ωB97M-V/C-PCM//B3LYP-D4 gives cleavage of the scandium-nitrogen (Sc-N) bond of the ScN model cluster ScCl2(H2O)-NHSc(OH)2(H2O) by H2O2 in water, the O-O bond of H2O2 remaining whole (3 further explicit waters, etchant at 1 mol/L, a path on which the metal first binds the new group) (remark: this method missed its lab check; no saddle was found, so a constrained structure stands in for it; includes the metal's uptake of water; the metal may hold too few waters; forms with a further bridge, which can be much lower, were left out) a TS3 free energy vs. free reactants (Sc-N bond rupture, 25 °C) of -78.4 kJ/mol.

r²SCAN molecular dynamics gives the recoil ejection of InF from the surface of fluorinated bixbyite In2O3(111), with 10.1 F per nm² (kick along the outward normal to the group InF as a whole with ligands that it shared with its neighbours, which has 2 In-O, 3 In-F and 1 F-In bonds to the surface and whose In lies 1.32 Å below the highest atom, 1.78 nm² cell at 0 K, one trajectory after a recoil of 11.77 eV) a potential energy change at 120.39 fs of 6.53 eV, a potential energy change at 155.01 fs of 6.97 eV and a potential energy change at 189.98 fs of 8.44 eV.

harmonic transition-state theory on r²SCAN+rVV10//rev-vdW-DF2 predicts that Ir(CH2CHCH2)(CO)3* → Ir(CH2CCH2)(CO)3* + H* on Ir(211) precovered with 7.7 NH/nm² (1.82 nm² cell) (remark: the same calculation in rev-vdW-DF2 missed its lab check on clean surfaces' barriers; the barrier may be far too high, as the path may not begin at the reactant's lowest pose; may be too fast, as any rise to the separated fragments isn't counted) has a common logarithm of the reaction probability per surface collision from the gas phase at 300 °C, layer blocking not included of 0.0.

optB86b-vdW on r²SCAN geometries gives Rh(Ir) in IrO2 (#136) (rich limits set by the pure elements or spontaneous vacancies, ignoring other compounds) (remark: not checked against measurements) a solution energy of Rh under Ir-rich conditions, relative to bulk Rh of -0.20 eV and a solution energy of Rh under O-rich conditions, relative to bulk Rh of -3.04 eV.

r²SCAN+rVV10 predicts that a wurtzite-type Al0.67Sc0.33N(0001) capacitor with Ti-terminated TiN(111) electrodes at zero bias (8 cation planes thick, ordered alloy with zigzag chains of the rarer cation, rock-salt TiN strained to fit the film, abrupt single-domain model, with Hf in place of all the outermost cations at its top interface, polarized away from the top interface, planes counted from the interface that the polarization points away from) (remark: not checked against measurements; the electrode is strained by up to 5.6%) has a mean Bader charge per cation in cation plane 7 of 2.22 e and a mean Bader charge per cation in cation plane 8 of 1.74 e.

r²SCAN on r²SCAN+rVV10 geometries gives a free-standing (001) slab of monoclinic (P21/c) HfO2 with 6 cation layers (2×1 cell, bare, doped with 1 Al for Hf and 1 F for O per 53 Å² cell, dopants in the middle layers) (remark: not checked against measurements) a dopant solution energy per Al atom, referenced to α-Al2O3 and HF consumed and monoclinic HfO2 and H2O released of 0.173 eV per Al and an absolute difference in vacuum-level step between the doped and undoped films of 0.01 eV.

HSE06 predicts that Ba on Bi's site in rhombohedral Bi2Se3 (R-3m) has a d_min(Ba–Se), q = +1 of 3.12 Å, a Ba displacement from the ideal lattice site, charge state +1 of 0.41 Å, a d_min(Ba–Se), q = -1 of 3.13 Å and a Ba displacement from the ideal lattice site, charge state -1 of 0.19 Å.

ωB97M-V with measured sublimation enthalpies and rev-vdW-DF2's formation energy of the solid gives the reaction TiI4(g) + 3/2 Si2H6(g) → TiSi2(s) + SiI4(g) + 9/2 H2(g) (remark: this method missed its lab check) a reaction enthalpy at 298 K of -1.71 eV.

B3LYP-D4/C-PCM with no outer waters gives [Sn(C2H7NO)(OH)(H2O)]⁺(aq) (distorted seesaw, singlet, ligand bound by 1 alcohol OH and 1 amine N, protonated at coordinated alcohol O; ligand, in any protonation state: ethanolamine) a Sn–N(amine) bond length of 2.334 Å, a d(Sn–OH, ligand alcohol) of 2.562 Å, a bond distance between tin and the hydroxyl oxygen of 2.076 Å and a d(Sn–OH2) of 2.545 Å.

binary-encounter-Bethe (BEB) theory on G0W0 levels//ωB97X-D3(BJ) gives gaseous LaCl3(NCMe) (name: (acetonitrile)trichlorolanthanum) (remark: not checked against measurements) an electron-impact total ionization cross section (TICS) at 12 eV of 1.17 Å², an electron-impact total ionization cross section (TICS) at 15 eV of 4.60 Å², an electron-impact total ionization cross section (TICS) at 20 eV of 9.66 Å², an electron-impact total ionization cross section (TICS) at 30 eV of 16.5 Å², an electron-impact total ionization cross section (TICS) at 50 eV of 21.9 Å² and an electron-impact total ionization cross section (TICS) at 70 eV of 22.7 Å².

PBE0-D3(BJ) on r²SCAN+rVV10 geometries predicts that the reaction Ge-S + HCl → Ge-Cl + H-S of one molecule with one Ge-S bond in amorphous phase of GeS2 (at one 2.14 Å bond picked for a low product, with the attacked Ge bonded to 3 S, and the leaving S to 2 Ge at an angle of 104° to the bond) (remark: a learned potential made the glass) has a calculated zone-center band gap of the bare supercell before adding the molecule of 2.79 eV.

DD-r²SCAN + one-dimensional multiphonon theory with HSE06 coupling gives Co(Y) in cubic Y2O3 (on the Y site with 6 O neighbours at a mean 2.28 Å, net spin 3 μB at charge -1 and 2 μB at charge -2, in a metastable form at charge -1) (remark: a lower electronic state was found; a real capture probably passes through an excited state; one vibration describes it poorly; such values missed their lab check badly, and real capture can be far faster) an electron capture cross section by direct multiphonon emission at 300 K for the defect in charge state -1 of 6.4e-19 cm².

PW6B95-D3(BJ)//ωB97X-D3(BJ) gives the gas-phase reaction CoCp(CO)2 + SiF(OSiH3)3 → CoF(CO)2 + Si(OSiH3)3(cyclo[CHCHCHCHCH]) (second reactant: a molecular model of a fluoride; surface modeled: silica) (remark: not checked against measurements; another of the model's groups binds in the highest saddle, which may lie too low) an enthalpy change from the isolated reactants to the transition state of step 1 of 2 on the S = 1 surface at 298 K of 147.8 kJ/mol.

CCSD(T)//ωB97X-D3(BJ) predicts that the gas-phase dissociative ionization e⁻ + Ti(NH2)3(NMe2) → Ti(NH2)2(NMe2)⁺ + NH2 + 2 e⁻ (remark: not checked against measurements) has a 0 K thermochemical limit for the reaction of 9.88 eV.

r2SCAN gives Al diffusion along the coincidence interface of Cu(111) with Al-terminated wurtzite AlN(0001) (matched at 13:9 surface cells, rotated by 13.9°, AlN strained by -2.2% and -2.2%) (remark: this method missed its lab check; an idealized interface) an E_m of the substitutional Al–Cu vacancy pair along [-101] of 0.77 eV and an E_m of the substitutional Al–Cu vacancy pair along [1-21] of 0.77 eV.

HSE06 on r²SCAN+rVV10 geometries gives Hf0.5Zr0.5O2:Ba (Pca2₁, 3.12% cation-site substitution, 1.56% of O sites vacant for charge balance) ((001) film at -1% biaxial strain, one quasi-random Zr16Hf15BaO63 cell, uniform polarization reversal with the polar and spacer layers swapping roles) (remark: not checked against measurements) a ferroelectric switching barrier of 67.3 meV per formula unit.